{"formula": "an N vacancy near the interface of Al2O3 on GaN(0001)", "case": "3.5 Å into the GaN from interface 2, the N face, (000-1), of GaN against Al2O3, at a site bonded to 4 Ga", "xc": "DFT-HSE06", "remark": "one site in one model; a metastable level; not converged with the cell's size; this method missed its lab check", "Et − Ev (+3/+2), GaN [eV]": 0.73, "CTL (+3/+2) depth below the GaN CBM [eV]": 2.48, "trap energy ET − EV for the +3/+2 transition, with respect to the a-Al2O3 valence band [eV]": 2.20, "(+3/+2) charge transition level below the CBM of amorphous Al2O3 [eV]": 3.23}
{"formula": "reaction CHNC(CH3)NC* + O* → CNC(CH3)NC* + OH* on the Ru(10-15) surface", "xc": "RPBE//rev-vdW-DF2", "transition-state energy relative to the separately adsorbed reactants [eV]": 1.35}
{"formula": "amorphous InGaZnO_x (In/Ga/Zn molar ratio 5/1/3)", "case": "Ga atom (bonded to 4 O at 1.84 to 1.90 Å), defect-free, melt-quenched sample 4", "xc": "LAK on r2SCAN geometries", "remark": "such values missed their lab check; a learned potential made the glass", "C_Q (e²qQ/h) of ⁷¹Ga [MHz]": -8.2}
{"formula": "*CH2CCH → *CHCCH + *H over Mo(321)", "xc": "harmonic transition-state theory on r2SCAN+rVV10//rev-vdW-DF2", "remark": "the same calculation in rev-vdW-DF2 missed its lab check on barriers", "log10(k1/s⁻¹), forward step, T = 200 °C": 8.4, "log10(k1/s⁻¹), forward step, T = 300 °C": 9.2, "log10(k1/s⁻¹), forward step, T = 400 °C": 9.8, "log₁₀(k_−1/s⁻¹), reverse step, per site with θ = 1 for each reacting adsorbate, T = 300 °C": 3.6}
{"formula": "epitaxial Cu film lattice-matched in plane to the bare TiN(100) substrate", "case": "3 atomic layers thick", "xc": "r2SCAN+rVV10", "surface work function [eV]": 4.53, "shortest adlayer–N(substrate) interatomic distance, first adlayer [Å]": 1.95, "average Bader charge of the first-layer atoms [e]": 0.02, "top-layer spin magnetic moment per atom (Hirshfeld, absolute value) [Bohr magnetons]": 0.00, "d-band center (εd) of the topmost layer relative to EF [eV]": -2.24}
{"formula": "alpha-trisilicon tetranitride", "case": "point defect Ir_Si, Wyckoff position 6c, coordinated by 4 N at an average distance of 1.74 Å", "xc": "DD-RSH-CAM", "remark": "spin-orbit coupling matters here, and is left out; less sure for a partly filled d or f shell", "charge-state transition level (+/0) referenced to the VBM [eV]": 2.64, "donor ionization energy (+/0) [eV]": 4.61, "acceptor ionization energy (0/-) [eV]": 3.82, "charge-state transition level (0/-) under the CBM [eV]": 3.43, "charge-state transition level (-/2-) referenced to the VBM [eV]": 4.92, "charge-state transition level (-/2-) under the CBM [eV]": 2.33}
{"formula": "Rh(hfac)(CO)2 adsorbed on Rh(111)", "case": "hfac: hexafluoroacetylacetonate", "xc": "optB88-vdW//rev-vdW-DF2", "remark": "the same calculation in rev-vdW-DF2 missed its lab check on binding energies", "harmonic ΔG_ads at 200 °C, 10 Pa [eV]": -1.93, "harmonic ΔG_ads at 300 °C, 10 Pa [eV]": -1.61, "harmonic ΔG_ads at 400 °C, 10 Pa [eV]": -1.29}
{"formula": "quartz (silicon(IV) oxide)", "sg": "P3_221, No. 154", "case": "point defect Ir_Si, most stable configuration of each charge state", "xc": "DFT-HSE06", "remark": "not checked against measurements", "defect relaxation volume for q = 0 [Å^3]": 32.6}
{"formula": "clean (100) surface of TiN", "case": "surface N atom (bonded to 5 Ti, and to Mo of the adsorbate; level with the adsorbate-free surface's top heavy atom) beside the adsorbed product of the step MoCl5 → MoCl4* + Cl*, surface coverage 0.86 nm⁻²", "xc": "PBEsol ΔSCF on r2SCAN+rVV10 geometries", "remark": "its lab check passed, but had no case like this; the product may have lower forms", "binding energy Eb of the nitrogen 1s level with respect to the Fermi energy after calibration to one experimental line [eV]": 397.98, "binding energy offset of the nitrogen 1s photoemission peak from the substrate's own peak [eV]": 0.55}
{"formula": "low-density amorphous InGaZnO4 (5.53 g/cm³)", "case": "O atom (neighbours Zn at 1.93 Å (which has 4 O), Zn at 2.01 Å (4 O), In at 2.17 Å (5 O), In at 2.43 Å (5 O)), defect-free, melt-quenched sample 1", "xc": "r2SCAN ΔSCF", "remark": "not checked against measurements; a learned potential made the glass", "O 1s chemical shift in binding energy, referenced to the average of all O sites in the defect-free film [eV]": 0.06}
{"formula": "one bismuth atom on free-standing monolayer 1H-WSe2 with oxygen in place of one selenium of the upper face", "xc": "HSE06+rVV10 on r2SCAN+rVV10 geometries", "remark": "not checked against measurements; assumes that the spin changes freely", "activation energy for passing through the sheet from above, starting from the landing site [eV]": 5.77, "permeation barrier through the sheet from the lower side, relative to the adsorption site where the atom lands [eV]": 5.60}
{"formula": "amorphous In-Ga oxide (In:Ga = 1:2)", "case": "O atom (bonded to 2 In and 2 Ga; 2.32 Å from the defect) at an O vacancy (charge 0; the missing O was bonded to 1 In and 2 Ga; nearest metals Ga at 1.4 Å, Ga at 2.0 Å, In at 2.1 Å, Ga at 3.4 Å and Ga at 3.4 Å)", "xc": "DFT-r2SCAN", "remark": "such values missed their lab check; a learned potential made the glass", "¹⁷O NMR quadrupolar coupling parameter C_Q [MHz]": -4.30, "EFG asymmetry parameter η": 0.45}